Computed values

Within DFT-HSE06, the (100) surface plane of orthorhombic Co₅Fe₂Ge [Pbam, no. 55] (9.7 Å thick) (remark: doubtful) is found to have an electron work function of 3.99 eV.
The (100) surface plane of orthorhombic NbSi₆TaW [Fmm2, no. 42] (6.9 Å thick) was studied in r²SCAN+D3(BJ)-ATM+SOC, where its electron work function equals 4.08 eV.
The neutral indium vacancy in a sheet of InSe₂ (24 atoms per supercell) was studied in r²SCAN+D3(BJ)-ATM (remark: doubtful), where its electron work function equals 5.59 eV.
A slab model of the (100) surface of AlGeSc (film thickness ~8 Å, plane indexed on the ordered lattice) was studied in DFT-r2SCAN, where its electron work function equals 3.22 eV.
Within DFT-PBEsol, the (100) surface plane of tetragonal AgAs₂Ce [P4/nmm, no. 129] (6.1 Å thick) is found to have an electron work function of 3.94 eV.
Within HSEsol, the (010) surface plane of orthorhombic MnNi₅ [Cmmm, no. 65] (20.9 Å thick) (remark: doubtful) is found to have an electron work function of 4.17 eV.
Within MS-PBEl, the (100) surface plane of marcasite-type OsTe₂ (10.5 Å thick) (remark: doubtful) is found to have an electron work function of 4.53 eV.
Within rev-vdW-DF2, the (100) surface plane of tetragonal CaPPt₃ [I4mm, no. 107] (8.0 Å thick) is found to have an electron work function of 4.21 eV.
Within DFT-HSE06, the (010) surface of Sc6PtCu5 [Cmmm] (6.8 Å film) is found to have an electron work function of 3.52 eV.
Within DFT-HSE06, the (101) surface plane of tetragonal Al₃Co₂Ni [P4/mmm, no. 123] (10.7 Å thick) is found to have an electron work function of 3.89 eV.
Within DFT-PBEsol, the (110) surface plane of half-Heusler ErNiSb [F-43m, no. 216] (4.4 Å thick) is found to have an electron work function of 3.15 eV.
Within DFT-PBEsol, the (010) surface plane of orthorhombic Co₄NiPt₃ [Immm, no. 71] (5.6 Å thick) is found to have an electron work function of 5.19 eV.
The (10-10) surface plane of hexagonal InTi₅ [P-62m, no. 189] (13.1 Å thick) was studied in DFT-r2SCAN, where its electron work function equals 3.07 eV.
The (111) surface plane of cubic Ag₃AuIn₈ [Pm-3m, no. 221] (11.4 Å thick) was studied in DFT-r2SCAN (remark: doubtful), where its electron work function equals 4.12 eV.
The (100) surface plane of tetragonal AuMg₆Zn [I4/mmm, no. 139] (9.1 Å thick) was studied in DFT-r2SCAN, where its electron work function equals 3.90 eV.
Within DFT-HSE06, the (110) surface plane of tetragonal Ag₄Sc₅Zn [P4/mmm, no. 123] (7.2 Å thick) is found to have an electron work function of 3.64 eV.